First-principles data

1. cubic HfO2 (space group Fm-3m, no. 225): BSE on r²SCAN O K-edge XLD 0.00 Mb, E_CBM − E_peak for the first O K-edge XANES peak (BSE) 1.0 eV
2. Cu2 Mn1 S4 Si1 (space group Pmn2_1, no. 31): r²SCAN, for one domain at 0 K absolute value of the piezoelectric charge constant d33 along the c axis 3.4 pC/N
3. Ca2 O8 V3 (space group C2/m, no. 12): r²SCAN+U, with HSE06's ε∞ static dielectric constant ε0 20.7
4. ilmenite-type MgGeO3 (space group R-3): Boltzmann equation in r²SCAN coherence fraction κC/(κP + κC) at 300 K from r2SCAN BTE calculations 2.00 %, ratio of κL in the most conductive direction to that in the least conductive at 300 K (Boltzmann transport, r²SCAN) 1.26, lattice thermal conductivity along the least conductive direction at 300 K (BTE, r2SCAN) 14.46 W/(m K), r2SCAN BTE mode-averaged phonon linewidth normalized by frequency at 300 K 1.20 %, r²SCAN-calculated mean κph at 300 K 17.0 W/(m K)
5. AcHg2 (space group P6/mmm): r²SCAN hyperbolic bandwidth 0.00 eV, chroma C* 6, L* 77, CIELAB a* 6, CIELAB b* 0.0, smallest eigenvalue of the plasma frequency tensor 4.31 eV
6. Al1 Ge1 O3 (space group P-31m, no. 162): DD-RSH-CAM with spin-orbit coupling calculated Eg 6.86 eV
7. orthorhombic InVO4: r²SCAN high-frequency relative permittivity 3.86, lowest optical phonon frequency at Γ 108 cm⁻¹, highest Γ-point phonon frequency including LO–TO splitting 1008 cm⁻¹
8. rock-salt YP (space group Fm-3m): G₀W₀@r²SCAN G0W0 electron lifetime at 2 eV 10.92 fs, λ_IMFP of electrons at an energy of 2 eV (G0W0) 10.2 nm, λ_IMFP of electrons at an energy of 5 eV (G0W0) 2.5 nm, τh at 2 eV (G₀W₀) 9.5 fs, G0W0 hole inelastic mean free path at 2 eV 2.8 nm
9. double perovskite Sr2AlTaO6 (space group Fm-3m): r²SCAN with independent particles and HSE06's gap Abbe number (νd) 40.2, variation of the optical absorption onset with polarisation 0.00 eV, ε∞ (IPA) 3.89, theoretical maximum solar cell efficiency for a film 500 nm thick 0.0 %, α at λ = 589 nm 0.00 per μm
10. BaMg4Si3 (space group P4/mmm), (112) surface: r²SCAN work function Φ 3.62 eV
11. Ag2 Cd1 S4 Si1 (space group Pmn2_1, no. 31): r²SCAN+rVV10 compression modulus 64 GPa
12. calcite-type ScBO3 (space group R-3c, no. 167): r²SCAN crystal density 3.44 g/cm³, energy relative to competing phases -18 meV per atom, crystal binding energy relative to isolated atoms 7.02 eV per atom [lab value: density = 3.45 g/cm³ (calcite type)]
13. Cu3 O12 V4 (space group Im-3, no. 204): r²SCAN formation energy from the elements -1.96 eV per atom
14. Ge1 Sb7 Zr4 (space group Pm, no. 6): r²SCAN, for the best-conducting or the mean polarisation (remark: above a zero of ε1 at 0.48 eV that is too damped to count) energy of the lowest-lying plasmon mode for the most conducting or the mean polarization 16.73 eV
15. cubic InAs (space group F-43m, no. 216): HSEsol formation energy from the elements -0.34 eV per atom [lab value: formation enthalpy = -58.6 kJ/mol (298 K)]
16. ordered ScSe0.75S0.25 (space group Pm-3m, no. 221): r²SCAN mean atomic volume 19.7 Å³/atom
17. ScMn4Al8 (space group I4/mmm): r²SCAN crystal density 4.10 g/cm³, energy relative to competing phases 17 meV per atom, crystal binding energy relative to isolated atoms 3.86 eV per atom, electronic DOS g(EF) 0.27 per eV per atom
18. Na3 O4 V1 (space group Pmn2_1, no. 31): r²SCAN net magnetic moment μ 0.00 μ_B/atom
19. Ag5 Mg6 Tl1 (space group P4/mmm, no. 123): r²SCAN compression modulus 61 GPa
20. Mn1 Pt8 (space group I4/mmm, no. 139): r²SCAN, with independent particles extinction coefficient κ of the film at a wavelength of 365 nm 3.38, thin-film refractive index (n) at λ = 365 nm 1.91
21. O7 Sc2 Ti2 (space group C2/m, no. 12): r²SCAN with the gap of HSE06, with independent particles extinction coefficient κ of the film at a wavelength of 365 nm 0.00, thin-film refractive index (n) at λ = 365 nm 2.13
22. chalcopyrite ZnSiSb2: phonons at Γ and the response to a field (r²SCAN+rVV10) static relative permittivity supplied to AMSET 14.9, effective polar optical phonon energy 27 meV
23. Ga2 Si1 Te1 (space group I-42d, no. 122): strained cells' levels (r²SCAN, without spin-orbit coupling) conduction-band deformation potential 2.4 eV
24. NaGd4S5 (space group Immm): r²SCAN crystal density 6.12 g/cm³, energy relative to competing phases -4 meV per atom, crystal binding energy relative to isolated atoms 5.40 eV per atom, electronic DOS g(EF) 0.29 per eV per atom
25. Pu2Ir3Ge (space group R-3m): r²SCAN (remark: the magnetic order is undecided) net magnetic moment μ 1.64 μ_B/atom
26. Ag2MgSiTe4 (space group I-4), temperature: 300: r²SCAN lattice contribution to the thermal conductivity at 300 K, maximized over direction (Boltzmann equation, r2SCAN functional) 1.02 W/(m K), isotropic average of the lattice thermal conductivity tensor at 300 K without isotopic disorder (phonon Boltzmann equation, r2SCAN meta-GGA) 1.02 W/(m K), four-phonon scattering fraction for heat-carrying modes at 300 K from the Boltzmann transport equation with r2SCAN 23.1 %, κ-weighted median phonon MFP (r2SCAN, BTE, 300 K) 54.9 nm, κph,a (300 K, r2SCAN BTE) 1.00 W/(m K), lattice contribution to the thermal conductivity along b at 300 K (Boltzmann transport, r2SCAN meta-GGA) 1.00 W/(m K)
27. Ca2 Ge1 S4 (space group Pnma, no. 62): r²SCAN+rVV10 mean atomic volume 25.0 Å³/atom
28. ordered MgTe0.75Se0.25 (space group P-43m, no. 215), temperature: 300: Boltzmann equation in r²SCAN+rVV10 direction-averaged lattice contribution to the thermal conductivity at 300 K from Boltzmann transport theory at the r2SCAN level 11.03 W/(m K), lattice thermal conductivity along the least conductive direction at 300 K (BTE, r2SCAN) 11.03 W/(m K), ratio of κL in the most conductive direction to that in the least conductive at 300 K (Boltzmann transport, r²SCAN) 1.00, r2SCAN BTE mode-averaged phonon linewidth normalized by frequency at 300 K 0.80 %, coherence fraction κC/(κP + κC) at 300 K from r2SCAN BTE calculations 1.28 %
29. Al2 Ga1 N3 (space group Cm, no. 8), temperature: 300: GGA-PBEsol largest eigenvalue of the κl tensor at 300 K (Peierls–Boltzmann equation, DFT-PBEsol) 143.76 W/(m K), average lattice thermal conductivity of the isotopically pure crystal at 300 K (BTE, PBEsol) 122.36 W/(m K), PBEsol-BTE ratio of four-phonon to total scattering for heat-transporting modes at T = 300 K 2.3 %, thermal-conductivity-weighted median phonon mean free path Λ50 at 300 K (Boltzmann transport, PBEsol) 530.8 nm, lattice thermal conductivity along the a axis at 300 K from the Boltzmann transport equation with the PBEsol functional 99.28 W/(m K), PBEsol phonon thermal conductivity in the b direction at 300 K from Boltzmann transport theory 143.76 W/(m K)
30. B2 Be1 C2 (space group Pmmn, no. 59): r²SCAN+rVV10 net magnetic moment μ 0.00 μ_B/atom
31. Se4 Yb2 Zn1 (111) (space group Fd-3m, no. 227): r²SCAN work function Φ 4.71 eV
32. Al2 Pd3 (112) (space group I4/mmm, no. 139): r²SCAN surface energy γ 1.58 J/m^2